- one Cl atom filling a single Ti vacancy 3.8 Å beneath the Si/Ti-terminated (0001) facet of Ti₅Si₃: BEEF-vdW on rescaled rev-vdW-DF2 geometries (remark: the same calculation in rev-vdW-DF2 missed its lab check on pure metals) substitution energy (Cl taken from gaseous HCl minus ½ H2, Ti returned to solid Ti) 4.78 eV
- 2×1-reconstructed silicon (001) surface passivated with chlorine, reaction GeCl2(g) + Cl* → GeCl3* (insertion in a surface bond) at a surface Si atom, 2.36 nm² cell: r2SCAN+rVV10 (remark: so low a frequency is only rough) lower bound on the transition state's imaginary frequency 125 cm-1
- wurtzite AlN [P63mc], interstitial H, net spin 0 μB at charge +1 and 1 μB at charge 0, in a metastable form at charge +1: HISS (remark: one charge is never the lowest (negative U); one vibration describes it poorly; from an extrapolated curve; such values missed their lab check) Huang Rhys factor (charge 0, from the geometry of charge +1) 35
- an O vacancy near the interface of amorphous HfO2 on amorphous In2O3, 1.7 Å into the amorphous HfO2 from interface 2, at a site bonded to 3 Hf + 1 In, Fermi level at the VBM of amorphous In2O3, against O2 molecules: r²SCAN (remark: one site in one model; a nearby site is lower; a lower state of another sort isn't counted; a lower structure may be missing; not checked against measurements) formation energy (charge +2) -0.70 eV
- Li/Nb co-substituted wurtzite GaN with cation-site fractions of 12.5% Li and 12.5% Nb, stress-free, one quasi-random Ga36Li6Nb6N48 cell, single domain: r²SCAN (remark: not checked against measurements; the gap is narrow, which makes responses unsure) piezoelectric constant e31 -0.54 C/m², piezoelectric constant e15 -0.16 C/m², piezoelectric constant e31,f of a clamped film -0.35 C/m²
- graphite(0001): r2SCAN+rVV10 work function 4.29 eV
- TMA/Ta(110) (clean surface), coverage 0.81 per nm², intact: r2SCAN+rVV10 (remark: at best metastable, as a reacted form is lower in r2SCAN+rVV10) deformation energy of the surface 0.55 eV, deformation energy of the adsorbate 1.65 eV, interaction energy of the deformed adsorbate and surface -4.34 eV, nonlocal dispersion term of the adsorption energy -0.46 eV
- gas-phase reaction Pd(C5Me5)2 → Pd(C5Me5) + C5Me5: ωB97M(2)//PBE0-D3(BJ) (remark: not checked against measurements; far from the other functionals; a ground state's spin is unsure) bond dissociation enthalpy at 298 K 301.9 kJ/mol
- gaseous TaF5(NCMe), name: (acetonitrile)pentafluorotantalum: ωB97X-D3(BJ) shortest Ta-F distance (center to ligand) 1.853 Å, longest Ta-F distance (center to ligand) 1.887 Å, Ta-N distance 2.304 Å, smallest F-Ta-F angle 89 degrees, largest F-Ta-F angle 164 degrees, smallest F-Ta-N angle 82 degrees
- SiOCN glass (H atomic fraction 11%, model stoichiometry Si₄₀O₄₀N₁₈C₁₀H₁₄), reaction Si-O + HF → Si-F + H-O of one molecule with one Si-O bond, at one 1.65 Å bond picked for a low transition state, with the attacked Si bonded to 1 O, 2 N and 1 C, and the leaving O to 2 Si at an angle of 121° to the bond: r2SCAN+rVV10 (remark: this method missed its lab check on reaction energies; the glass is a bond-switching model) reaction energy (from the free gas and the empty glass, negative if favourable) -0.37 eV
- amorphous In-Zn oxide (In:Zn = 1:3), Zn atom (bonded to 5 O at 2.06 to 2.14 Å), defect-free, quenched sample 4: r²SCAN (remark: such values missed their lab check; a learned potential made the glass) quadrupole coupling C_Q of ⁶⁷Zn 14.3 MHz, field-gradient asymmetry η 0.19
- pre-reaction complex of the gas-phase oxidative addition Ru(CO)₃ + SiH₂Cl₂ → Ru(SiH₂Cl)Cl(CO)₃, singlet: ωB97M-V//ωB97X-D3(BJ) (remark: not checked against measurements) enthalpy at 298 K relative to the separated reactants -66.5 kJ/mol
- neutral B atom interacting with a neutral Hg atom in vacuum, lowest electronic state found, head-on collision, by centre-of-mass energy: scalar-relativistic MP2 (remark: not checked against measurements) distance of closest approach (at 1000 eV) 0.4314 Å, distance of closest approach (at 3000 eV) 0.2817 Å
- 4H-silicon carbide, Cᵢ-Hᵢ associate, 4H polytype, charge +1, on the C site with 4 Si at 1.88 to 1.90 Å, atom: C with 1 H at 1.09 Å, 1 C at 1.34 Å and 2 Si at 1.86 Å, part of the defect: r2SCAN ΔSCF (remark: such values missed their lab check; it made C-H's shift too negative) core-level C 1s binding-energy shift (relative to the mean over C's sites in the perfect crystal) 1.34 eV
- Mo(100) slab, initially bare, with Cl surface coverage of 10.1 atoms per square nanometre, reaction 1/2 Cl2(g) → Cl(surface), 0.79 nm² cell: rev-vdW-DF2//r2SCAN+rVV10 (remark: r2SCAN+rVV10 missed its lab check; r2SCAN+rVV10's magnetism here may be an artefact) mean reaction energy (from zero up to this coverage) -2.83 eV, mean reaction energy (from 7.6 per nm² up to this coverage) -2.24 eV
- amorphous Si₂N₂O network, reaction Si-N + H2O → Si-OH + H-N of one molecule with one Si-N bond, at one 1.87 Å bond picked for a low product, with the attacked Si bonded to 1 O and 3 N, and the leaving N to 3 Si at angles of 89° and 153° to the bond: PBE0-D3(BJ) on r2SCAN+rVV10 geometries (remark: the same calculation in r2SCAN+rVV10 missed its lab check on reaction energies; a learned potential made the glass) reaction energy (from the free gas and the empty glass, negative if favourable) -1.98 eV
- aqueous conversion of [Ce(C2H3O2)(OH)(H2O)5]⁺ (dodecahedral, doublet, ligand bound by 2 carboxyl O) to [Ce(C2H3O2)(OH)(H2O)6]⁺ (capped square antiprismatic, doublet, ligand bound by 2 carboxyl O), balanced by liquid water; ligand, in any protonation state: acetate: ωB97M-V/SMD//B3LYP-D4 with 12 explicit outer waters and a learned potential's vibrations (remark: not checked against measurements; unsure by about 10 kJ/mol) standard Gibbs energy change at 25 °C 1.0 kJ/mol
- hydroxylated monoclinic ZrO2(-111), with 4.5 bridging OH per nm², reaction O-H* + Ru(tmm)(CO)3 → O-Ru(CO)3(tmm·H)* (Ru(tmm)(CO)3 = tricarbonyl(trimethylenemethane)ruthenium) at a full inhibitor layer of butanethiol (bound by BuSH + OH* → C4H9S* + H2O; 3.0 per nm²), 1.33 nm² cell: ωB97M-V//r2SCAN+rVV10 (remark: not checked against measurements) transition-state energy (relative to the separated reactants) 0.42 eV, activation barrier (from the adsorbed state) 1.43 eV, shift of the transition-state energy by the inhibitor (inhibited less uninhibited surface, each at its best site) -0.03 eV
- a parallel bilayer of SnSe2 on GaSe sliding from AbbA BcA to AbbA CaB stacking, sites lettered from the bottom, anions in capitals, strained to a common lattice: r2SCAN+rVV10 (remark: not checked against measurements; the shear stress is rough) peak interlayer shear stress (out of AbbA BcA stacking) 294 MPa
- SbHBr⁺ formation from gas-phase SbHBr₂ (e⁻ + SbHBr₂ → SbHBr⁺ + Br + 2e⁻): r2SCAN-D4//ωB97X-D3(BJ) (remark: not checked against measurements) thermochemical threshold energy at 0 K 11.17 eV
- oxygen interstitial (O_i) in a-In-Ga-Zn-O with In:Ga:Zn = 3:1:2, at a site where it rests at charge 0 as a peroxide ion, with O bonded to Ga at 1.95 Å, Zn at 2.38 Å, and O bonded to Zn at 1.98 Å, In at 2.40 Å, In at 2.50 Å: DD-PBE0 (remark: a learned potential made the glass; not checked against measurements, and a related check on crystals missed; a single hole may be bound too weakly; one site in one model; includes a lasting rearrangement of the glass) effective correlation energy U -0.84 eV
- alpha-gallium(III) nitride, vanadium on the gallium site: DD-RSH-CAM distance from the V atom to its nearest neighbour, N (charge +2) 1.79 Å, displacement of the V atom from the lattice site (charge +2) 0.02 Å, distance from the V atom to its nearest neighbour, N (charge +1) 1.87 Å, displacement of the V atom from the lattice site (charge +1) 0.03 Å, distance from the V atom to its nearest neighbour, N (charge 0) 1.96 Å, displacement of the V atom from the lattice site (charge 0) 0.03 Å
- CO on hydroxylated wz-ZnO(101̄0) (3.0 terminal OH, 3.0 bridging OH, 3.0 H₂O per nm²), coverage 0.75 per nm², reacted: CHO2 (with OH from the surface, on Zn): RPBE-D3//r2SCAN+rVV10 (remark: not checked against measurements; other products may be lower) reactive adsorption energy from the gas (negative if exothermic) -0.21 eV
- amorphous indium gallium zinc oxide with an atomic ratio of In:Ga:Zn = 2:1:2, O atom (bonded to 4 In; 3.42 Å from the defect) at an O vacancy holding one H (charge +1; as H on metal; the missing O was bonded to 2 In, 1 Ga and 1 Zn; nearest metals Zn at 1.9 Å, In at 2.2 Å, Ga at 2.4 Å, In at 2.6 Å and Zn at 3.1 Å): r²SCAN (remark: not checked against measurements; a learned potential made the glass; without the cell's charged background, about 0.2 eV higher per unit of positive charge; with the core hole its sign may differ) initial-state O 1s binding-energy shift (relative to its element's mean in the defect-free film) 0.71 eV, initial-state O 1s binding-energy shift (relative to the same atom without the defect) 0.05 eV
- SiH3(NEt2) adsorbed on bare Co(0001), coverage 1.19 per nm², reacted: split into SiC4H11N (on Co) and 2 × H (on Co), 2 Si-H bonds opened: r2SCAN+rVV10 (remark: this method missed its lab check; other products may be lower) reactive adsorption energy from the gas (negative if exothermic) -3.00 eV
- antipolar orthorhombic (Pbca) HfO₂ doped with 6.25 cat.% Si, clamped to the polar phase's (001) plane at +2% biaxial strain, in its own lowest orientation, one quasi-random Hf30Si2O64 cell: PBEsol (remark: not checked against measurements) shortest edge of the pseudocubic cell 4.903 Å, middle edge of the pseudocubic cell 5.087 Å, longest edge of the pseudocubic cell 5.370 Å
- α-cristobalite SiO₂(101) with a surface F concentration of 4.9 × 10¹⁴ atoms/cm², etch step (*O)SiF3 + COF2(g) → *OCOF + SiF4(g) (COF2 breaking the last Si-O back bond; once the site has reacted with 2 HF), 1.63 nm² cell: r2SCAN+rVV10 (remark: not checked against measurements) adsorption energy before reaction (negative if bound) -0.43 eV, reaction energy (from the separated reactants to the separated products) -0.08 eV, reaction energy (from the separated reactants to the separated products, at the best site found) -0.26 eV, reaction energy (from the separated reactants to the adsorbed products, before desorption) -0.42 eV
- bare W(110), reaction [C2H3O2]* + MoOCl4 → Cl* + [C2H3O2]MoOCl3* at a full inhibitor layer of acetic acid (bound by AcOH → C2H3O2* + ½ H2; 7.4 per nm²), 1.48 nm² cell, gas at 10 Pa: transition-state theory on rev-vdW-DF2//r2SCAN+rVV10 (remark: not checked against measurements; each molecule is taken to wait as the bound ion; from a constrained structure, not a true saddle; its electronic state is in doubt; the adsorbed precursor is ionized, so this holds only at about one per cell; with estimated vibrations) log10 of the rate constant of the reaction from the adsorbed state in s⁻¹ (400 °C) -21.0
- CH3NC(CH3)NCH adsorbed on Ni(111): rev-vdW-DF2 shortest bond from adsorbate C to surface Ni 1.86 Å, shortest bond from adsorbate N to surface Ni 1.95 Å, longest C-N bond length within the adsorbate 1.45 Å, C-C bond length within the adsorbate 1.49 Å
- gas-phase dissociation MoCl4(PMe3)⁺ → MoCl4 + PMe3⁺: ωB97M-V//ωB97X-D3(BJ) (remark: not checked against measurements) dissociation energy at 0 K 1.06 eV
- amorphous Ga-Zn oxide (Ga:Zn = 1:5), O atom (bonded to 2 Ga and 2 Zn; 3.12 Å from the defect) at an O vacancy (charge 0; the missing O was bonded to 4 Zn; nearest metals Zn at 1.6 Å, Zn at 1.7 Å, Zn at 1.7 Å, Zn at 1.9 Å and Zn at 3.7 Å): r²SCAN (remark: not checked against measurements; a learned potential made the glass; with the core hole its sign may differ) initial-state O 1s binding-energy shift (relative to its element's mean in the defect-free film) 0.67 eV, initial-state O 1s binding-energy shift (relative to the same atom without the defect) -0.05 eV
- InGaZnO4 (R3m) with Ti on 4% of the Ga sites (4.9×10²⁰ cm⁻³), crystal with Ga and Zn in separate layers, periodic array of neutral dopants, at the undoped r2SCAN lattice, no spin-orbit coupling: LAK on r2SCAN geometries (remark: the same calculation in HSE06 missed its lab check) rise of the absorption edge (undoped host with as many electrons in rigid bands) 0.766 eV, optical effective mass (undoped host with as many electrons in rigid bands) 0.359 m_e, unscreened plasma energy (undoped host with as many electrons in rigid bands) 1.37 eV